DFT results

According to rev-vdW-DF2//r2SCAN+rVV10, butanal adsorbed on diamond(100)-(2×1), with one H on each dimer atom (coverage 0.99 per nm², intact) (remark: not checked against measurements) has an E_ads (negative for stable adsorption) of -0.35 eV.
At the RPBE-D3//r2SCAN+rVV10 level, SiF4 on the Si(100)-(2×1):H surface, one H on every dimer atom (coverage 0.85 per nm², intact) (remark: not checked against measurements) shows an E_ads (negative for stable adsorption) of -0.17 eV.
According to rev-vdW-DF2, Cl adatom on the Si-terminated (111) surface of NiSi2 (remark: this method missed its lab check) has an adsorption energy (negative values indicate binding) of -3.57 eV and a formation energy (reference species: HCl(g), H2(g)) of -1.30 eV.
According to r2SCAN+rVV10, adsorbed HBr on the Si0.5Ge0.5(100)-2×1 surface with singly H-terminated dimers (one H per dimer atom) (coverage 0.82 per nm², intact) (remark: not checked against measurements; one random arrangement of the alloy) has an E_ads (negative for stable adsorption) of -0.20 eV.
At the rev-vdW-DF2 level, Rh(acac)(CO)2 adsorbed on Al/Rh-terminated RhAl(110) (acac: acetylacetonate) (remark: this method missed its lab check) shows an adsorption energy (negative values indicate binding) of -2.77 eV and a ΔE_form (ref. Rh(s), CH4(g), H2O(g), H2(g)) of 6.96 eV.
At the RPBE-D3//r2SCAN+rVV10 level, the H2O2 adsorption complex on an amorphous SiO2 surface carrying Si-CH3 groups (4.1 groups/nm²) (coverage 0.69 per nm², intact) (remark: not checked against measurements; one small patch, and a learned potential made the glass; at best metastable, as a reacted form is lower in r2SCAN+rVV10) shows an E_ads (negative for stable adsorption) of -0.38 eV.
At the rev-vdW-DF2 level, Al(Me-amd)(CH3)2 on NiAl(110) terminated by both Al and Ni (Me-amd: N,N'-dimethylacetamidinate) (remark: this method missed its lab check) shows an adsorption energy (negative values indicate binding) of -1.38 eV and a ΔE_form (ref. Al(s), CH4(g), NH3(g), H2(g)) of 3.21 eV.
According to HSE06-D3//r2SCAN+rVV10, BCl3 adsorbed on bare monoclinic HfO2(-111) (coverage 0.76 per nm², intact) (remark: not checked against measurements) has an E_ads (negative for stable adsorption) of -3.12 eV.
According to vdW-DF2, COS on the bare ruthenium (0001) surface (coverage 0.99 per nm², intact) (remark: the same calculation in r2SCAN+rVV10 missed its lab check; at best metastable, as a reacted form is lower in r2SCAN+rVV10) has an E_ads (negative for stable adsorption) of -0.34 eV.
At the rev-vdW-DF2 level, adsorbed NH3 on clean CoSi2(111) with a Si–Co–Si triple layer as the outermost layer (coverage 0.91 per nm², intact) (remark: not checked against measurements) shows an E_ads (negative for stable adsorption) of -0.97 eV.
According to HSE06-D3//r2SCAN+rVV10, VCl4 on hydroxylated α-Al2O3(0001) with 15.3 bridging OH per nm² (coverage 0.73 per nm², intact) (remark: not checked against measurements; a bond of the surface opens) has an E_ads (negative for stable adsorption) of -2.07 eV.
According to r2SCAN+rVV10, NH3 adsorbed on hydroxylated MgO(111), with 13.1 bridging OH per nm² (coverage 1.09 per nm², intact) (remark: not checked against measurements) has an E_ads (negative for stable adsorption) of -0.29 eV.
At the r2SCAN+rVV10//rev-vdW-DF2 level, CpH adsorbed on Si-terminated PtSi(011) (axes b < a < c) (remark: the same calculation in rev-vdW-DF2 missed its lab check) shows an adsorption energy (negative values indicate binding) of -2.59 eV and a formation energy (reference species: CH4(g), H2(g)) of 4.18 eV.
According to HSE06-D3//r2SCAN+rVV10, Si2Cl6 adsorbed on 4H-SiC(0001), with one OH on each top Si atom (coverage 1.02 per nm², intact) (remark: not checked against measurements; an idealized termination) has an E_ads (negative for stable adsorption) of -0.59 eV.
According to optB88-vdW//rev-vdW-DF2, SiI3N(C(CH3)(NCH3))(CH3) on the Ni-terminated δ-Ni2Si(100) surface (b < a < c) (remark: the same calculation in rev-vdW-DF2 missed its lab check; a lower, chelated state may have been missed; some starts fell apart, so it may be short-lived) has an adsorption energy (negative values indicate binding) of -2.13 eV and a formation energy, gas references CH4, NH3, SiH4, HI and H2 of -0.43 eV.
At the vdW-DF2 level, Si(nPr)(OMe)3 adsorbed on Mo(110), with half a layer of O in threefold hollows (2×1) (coverage 0.55 per nm², intact) (remark: not checked against measurements) shows an E_ads (negative for stable adsorption) of -1.21 eV.
According to optB88-vdW//rev-vdW-DF2, HCN(ads) on Si-terminated t-MoSi2(112) with preadsorbed Si (16.9 nm⁻²) (1.24 nm² cell) (remark: the same calculation in rev-vdW-DF2 missed its lab check on clean surfaces; the surface itself rearranges; the layer rearranges into a lower form than its reference; the layer has a lower arrangement that the search missed) has an adsorption energy (negative values indicate binding) of -1.85 eV and a change in E_ads with respect to the pristine surface (positive = less strongly bound) of -0.25 eV.
At the ωB97M-V//r2SCAN+rVV10 level, ZrCp(NMe2)3 adsorbed on bare anatase TiO2(101) (coverage 0.52 per nm², intact) (remark: not checked against measurements) shows an E_ads (negative for stable adsorption) of -1.92 eV.
According to rev-vdW-DF2//r2SCAN+rVV10, ZnEt2 adsorbed on Ge(100)-(2×1), with one OH and one H on each dimer, and every OH on the same side of the row (coverage 0.78 per nm², intact) (remark: not checked against measurements; at best metastable, as a reacted form is lower in r2SCAN+rVV10) has an E_ads (negative for stable adsorption) of -0.64 eV.
At the r2SCAN+rVV10 level, PH3 on the unpassivated, Ti-terminated (111) surface of TiN (coverage 1.08 per nm², intact) (remark: this method missed its lab check; the slab's magnetism is unchecked; the slab's magnetism is probably much exaggerated; at best metastable, as a reacted form is lower in r2SCAN+rVV10) shows an E_ads (negative for stable adsorption) of -1.45 eV.
According to RPBE//rev-vdW-DF2, SiH3N(CH3)2 adsorbed on Si-terminated ZrSi2(021) (axes c < a < b) (remark: the same calculation in rev-vdW-DF2 missed its lab check) has an adsorption energy (negative values indicate binding) of 0.15 eV and a formation energy (gas-phase reference states: CH4, NH3, SiH4, H2) of 2.28 eV.
According to r2SCAN+rVV10//rev-vdW-DF2, HN(CH3)2 adsorbed on the Hf/N termination of HfN(100) (remark: the same calculation in rev-vdW-DF2 missed its lab check; the program warned about an electronic state) has an adsorption energy (negative values indicate binding) of -1.36 eV and a formation energy w.r.t. CH4(g) + NH3(g) + H2(g) of 0.75 eV.
According to rev-vdW-DF2, 4-methylamino-3-penten-2-one adsorbed on bare Cu(111) (coverage 1.14 per nm², intact) (remark: the same calculation in r2SCAN+rVV10 missed its lab check) has an E_ads (negative for stable adsorption) of -0.88 eV.
According to rev-vdW-DF2//r2SCAN+rVV10, H2S adsorbed on GaN(0001), with NH2 on three in four of the top Ga atoms and NH3 on the rest (coverage 0.95 per nm², intact) (remark: not checked against measurements; the slab has an unscreened polarization field) has an E_ads (negative for stable adsorption) of -0.22 eV.